First-principles data

formula; space group; method; result
Na2MnNpSe4; P2/m; r2SCAN meta-GGA; "hole effective mass along the b axis 0.75 m0; hole effective mass along a direction 3° from [101] 1.5 m0; hole effective mass along a direction 7° from [101̄] 34 m0"
K2ZnSiO4; Pca21; r2SCAN meta-GGA; "hole effective mass along the c axis 13 m0; hole effective mass along the b axis 20 m0; hole effective mass along the a axis 45 m0"
silver(I) tellurite (Ag₂TeO₃); P2₁/c, no. 14; r2SCAN meta-GGA; "mh* (6° from a) 2.1 m0; hole effective mass along the b axis 3.5 m0; mh* (6° from c*) 4.4 m0"
AgGa₅Te₈; P4̄2m, no. 111; r²SCAN+rVV10; "ab-plane hole mass 0.52 m0; hole effective mass along the c axis 5.1 m0"
AgCuF₄; I4/mcm, no. 140; r2SCAN meta-GGA; "ab-plane hole mass 3.4 m0; hole effective mass along the c axis 9.0 m0"
AgNbO₈P₂; C2/m, no. 12; r2SCAN meta-GGA; "mh* (2° from c*) 4.9 m0; mh* (2° from a) 10 m0; hole effective mass along the b axis 20 m0"
Bi₄S₉Sb₂; C2/c, no. 15; r²SCAN+rVV10; "hole effective mass along a direction 9° from [101] 0.75 m0; hole effective mass along the b axis 1.6 m0; hole effective mass along a direction 19° from [101̄] 2.3 m0"
HInO₅PRb; P4₃2₁2, no. 96; r2SCAN meta-GGA; "ab-plane hole mass 25 m0; hole effective mass along the c axis 27 m0"
HfPd₄Sb₄Ti₂; I4̄2m, no. 121; r2SCAN meta-GGA; "ab-plane hole mass 0.87 m0; hole effective mass along the c axis 0.95 m0"
Cs₃NpSe₈Y₃; R3̄m, no. 166; r²SCAN+rVV10; "ab-plane hole mass 1.3 m0; hole effective mass along the c axis 8.3 m0"
AmCl₈Fr₂; C2/m, no. 12; r²SCAN+rVV10; hole effective mass at 19° from the normal to the bc plane 0.82 m0
Na3Nd2TbS6; C2/m; r2SCAN meta-GGA; "hole effective mass mh* normal to the (001) plane 1.0 m0; hole effective mass along the b axis 1.7 m0; hole effective mass along the a axis 1.7 m0"